Computed values

When an O atom (bonded to 3 In; 3.11 Å from the defect) at an O vacancy (charge +2; the missing O was bonded to 3 In; nearest metals In at 2.1 Å, In at 2.2 Å, In at 2.5 Å, In at 3.4 Å and In at 3.8 Å) in amorphous In$_2$O$_3$ is calculated with LAK on r2SCAN geometries (remark: such values missed their lab check; a learned potential made the glass), the ¹⁷O quadrupolar coupling constant C_Q is 4.57 MHz. We ran DFT (LDA) on wurtzite GaN with Sr on 16.7% of the cation sites and Sn on 16.7% of the cation sites (stress-free, one quasi-random Ga32Sr8Sn8N48 cell) (remark: not checked against measurements) and found that its cell parameter a is 3.332 Å and its c-axis length is 5.374 Å. We ran r2SCAN molecular dynamics on one impact of a neutral 50 eV Ar atom on Si(100)-(2×1) surface with all dimers doubly occupied by F (one per dimer atom) (55° from the surface normal, b = 1.84 Å from F (1.5 Å above the top) and b = 1.23 Å from F (1.5 Å above the top), T$_{slab}$ = 0 K, depth below the uppermost host atom, negative above) (remark: one trajectory, not a mean) and found that its instantaneous separation r between the projectile and its nearest neighbour at 421.3 fs is 3.63 Å. When the reaction Zn-O + NH3 → Zn-NH2 + H-O of one molecule with one Zn-O bond in amorphous InGaZnO4 (at one 1.97 Å bond picked for a low transition state, with the attacked Zn bonded to 5 O, and the leaving O to 2 Zn, 1 Ga and 1 In at angles of 91°, 104° and 148° to the bond, in the product) is calculated with r2SCAN+rVV10 (remark: a learned potential made the glass; other bonds change too; the attacked bond doesn't fully break), the Bader atomic charge Q of the attacked zinc centre is 1.24 e, the Bader charge of the leaving oxygen is -1.32 e, the Bader charge of the nitrogen from the molecule is -1.37 e and the q$_{Bader}$(transferred H) is 0.64 e. When the transition state of the gas-phase protolysis WBr5 + (CH3)2NNH2 → W(CH3N(CH3)NH)Br4 + HBr (doublet path) is calculated with ωB97X-D3(BJ), the breaking tungsten–bromine bond distance is 2.83 Å, the MBO(W–Br) for the breaking bond is 0.51, the breaking hydrogen–nitrogen bond distance is 1.42 Å, the MBO(H–N) for the breaking bond is 0.23, the W-N distance (forming bond) is 2.09 Å and the Mayer bond order (MBO) of the W–N bond being formed is 1.33. When the reaction CH3CH2OH* → CH3CHOH* + H* on Ir(111) precovered with 1.9 hfac per nm² (1.61 nm² cell, hfac: hexafluoroacetylacetonate) is calculated with r2SCAN+rVV10//rev-vdW-DF2 (remark: not checked against measurements), the reaction energy for separately adsorbed reactants and products is -0.02 eV. We ran rev-vdW-DF2 on an ordered monolayer of the phosphonic acid C18H39O3P (R-PO(OH)2 → RPO3H* + H*, R = octadecyl, H* on a surface anion) on α-Al$_2$O$_3$ (surface orientation (1$\bar{1}$02), no adsorbates) (surface density 4.11 molecules per nm², 1 in each cell) (remark: this kind of calculation missed its lab check) and found that its film thickness from the topmost atom of the uncoated substrate to the topmost atom of the monolayer, ignoring hydrogen is 18.8 Å. When a zinc divacancy in ZnSe (charge -2, atom: Se with 3 Zn at 2.38 to 2.41 Å, 2.3 Å from the defect) is calculated with r2SCAN ΔSCF (remark: such values missed their lab check, which had only other elements), the Se 3d binding energy shift with respect to the pristine bulk is -1.42 eV, the Se 3d BE shift due to initial-state effects, relative to the perfect lattice is -1.44 eV and the final-state relaxation contribution to the Se 3d BE shift from the perfect-lattice value is 0.02 eV.